Simulation summary

compound  case  theory  remark  result
GaN  pair made of a Sc atom occupying a Ga lattice site and a F interstitial (Sc<sub>Ga</sub>–F<sub>i</sub>), charge 0, spin 1/2, about Cs symmetry, nucleus: Sc with 1 F at 1.94 Å and 4 N at 2.04 to 2.46 Å, part of the defect, 3.12 Å from the atom with the most spin  DD-PBE0 on HSE06 geometries  transition-metal guests' couplings missed their lab check; this charge is never the stable one  scandium-45 isotropic hyperfine constant -7.76 MHz; b(⁴⁵Sc) (where A<sub>∥</sub> = a + 2b) 0.70 MHz
hydroxylated (-111) surface of monoclinic HfO<sub>2</sub> with 2.3 terminal and 2.3 bridging OH groups per nm²  O atom (in HOZn; bonded to H and Zn, and to Hf of the surface) of the adsorbed product of the step O-ZnEt* + H2O → O-Zn(OH)* + C2H6 (earlier: ZnEt2 binds at O-H and loses Et as C2H6), adsorption density 0.76 nm⁻²  PBEsol ΔSCF on r2SCAN+rVV10 geometries  its lab check passed, but had no case like this; the product may have lower forms  O 1s binding energy (referenced to the vacuum level of the adsorbate-free surface, calibrated to one measured line) 536.86 eV; E<sub>B</sub>(O 1s) − E<sub>B</sub>(substrate O 1s) 1.51 eV